We ran PBE on cubic CaSO₄ (F4̄3m) (uniaxial [111] strain of +2%, laterally clamped) and found that its strain energy is 1.351 meV atom⁻¹ and its uniaxial stress (tension positive) is 1.140 GPa.